gaseous BF(NH3), name: amminefluoroboron
functional: ωB97M-V//ωB97X-D3(BJ)
remark: not checked against measurements
vertical ionization potential: 9.58 eV
adiabatic ionisation potential (AIP): 7.22 eV

gaseous GeI4, name: germanium tetraiodide
functional: CCSD(T)//ωB97X-D3(BJ)
vertical ionization potential: 9.44 eV

gaseous GaMe2(NMe3), name: dimethyl(trimethylamine)gallium
functional: r2SCAN-D4//ωB97X-D3(BJ)
remark: not checked against measurements
vertical ionization potential: 5.88 eV
adiabatic ionisation potential (AIP): 4.80 eV
electron affinity E(optimized neutral) − E(optimized anion): 0.37 eV
vertical electron detachment energy of the anion: 0.86 eV

gaseous PhNHMe, name: N-methylaniline
functional: CCSD(T)//ωB97X-D3(BJ)
vertical ionization potential: 7.67 eV
adiabatic ionisation potential (AIP): 7.41 eV

gaseous IrCp(OH2), name: aqua(cyclopentadienyl)iridium
functional: B2GP-PLYP-D3(BJ)//ωB97X-D3(BJ)
remark: not checked against measurements; a ground state's spin is unsure
vertical ionization potential: 5.84 eV
adiabatic ionisation potential (AIP): 5.58 eV
vertical first electron affinity: 0.24 eV
adiabatic electron affinity (AEA) with the anion as a loose complex of fragments: 0.69 eV

gaseous SnCl4(NHMe2), name: tetrachloro(dimethylamine)tin
functional: PBE0-D3(BJ)//ωB97X-D3(BJ)
remark: not checked against measurements
vertical ionization potential: 10.34 eV
adiabatic ionisation potential (AIP) for forming the cation as weakly bound fragments: 8.44 eV
vertical first electron affinity: 0.90 eV
electron affinity E(optimized neutral) − E(optimized anion): 2.14 eV
vertical electron detachment energy of the anion: 3.10 eV

gaseous ZrBr3, name: zirconium tribromide
functional: B2GP-PLYP-D3(BJ)//ωB97X-D3(BJ)
vertical ionization potential: 7.77 eV

gaseous TaF3(NH2), name: amidotrifluorotantalum
functional: CCSD(T)//ωB97X-D3(BJ)
remark: not checked against measurements
vertical ionization potential: 7.87 eV
adiabatic ionisation potential (AIP): 6.78 eV
vertical first electron affinity: 0.47 eV
electron affinity E(optimized neutral) − E(optimized anion): 1.61 eV
vertical electron detachment energy of the anion: 1.93 eV